DFT results

TiNi4Cu in F-43m was studied in TM, where its DOS within ~0.4 eV of EF equals 0.732 states/eV per atom.

Pt substituting for Ir in IrAl3 in P63/mmc (12.5% Pt) was studied in DFT (PBEsol), where its DOS within ~0.4 eV of EF equals 0.248 states/eV per atom.

An Ir_Fe center (site 1 of 2) in hexagonal BaFeO3 (substitution level 1/6) was studied in optB88-vdW+U, where its DOS within ~0.4 eV of EF equals 0.322 states/eV per atom, its DOS spin polarization near EF equals 25.66 %, its total spin magnetic moment of the cell equals 20.93 Bohr magnetons and its maximum spin magnetic moment on a single atom equals 4.264 Bohr magnetons.

Within DFT (PBEsol), a vanadium substitutional on gold in A15 Ta3Au (12.5% V doping) is found to have a DOS within ~0.4 eV of EF of 1.010 states/eV per atom.

Within DFT-LDA, UPd5Al2 in Fmmm is found to have a DOS within ~0.4 eV of EF of 1.146 states/eV per atom, a DOS spin polarization near EF of 76.43 % and a maximum spin magnetic moment on a single atom of 1.831 Bohr magnetons.

Within DFT (PBEsol), a Li_Si center (next to 1 C) in Ge5Si2C9 in Pm (25% Li doping) is found to have a DOS within ~0.4 eV of EF of 0.158 states/eV per atom.

Within SCAN+rVV10, a P_S center in NiAs-type titanium monosulfide (substitution level 1/18) is found to have a DOS within ~0.4 eV of EF of 0.608 states/eV per atom.

Within DFT (PBEsol), a neutral V_Zn center in Pt5Pd2Zn in C2/m (32-atom supercell) is found to have a DOS within ~0.4 eV of EF of 1.058 states/eV per atom.

Ba2FeCu3Ga10 in Cm was studied in DFT (r2SCAN), where its DOS within ~0.4 eV of EF equals 0.357 states/eV per atom.

Ni12Sn3Bi in P4/mmm was studied in optB86b-vdW, where its DOS within ~0.4 eV of EF equals 0.658 states/eV per atom.

Within OFR2, a Sc_Co center in dicobalt boride (Co2B) in I4/mcm (substitution level 1/16) is found to have a DOS within ~0.4 eV of EF of 0.837 states/eV per atom, a DOS spin polarization near EF of -47.76 %, a total spin magnetic moment of the cell of 14.68 Bohr magnetons and a maximum spin magnetic moment on a single atom of 1.420 Bohr magnetons.

An As_Se center in CeSeH in P63/mmc (substitution level 1/8) was studied in DFT (PBEsol), where its DOS within ~0.4 eV of EF equals 2.234 states/eV per atom, its DOS spin polarization near EF equals 75.91 %, its total spin magnetic moment of the cell equals 6.876 Bohr magnetons and its maximum spin magnetic moment on a single atom equals 0.757 Bohr magnetons.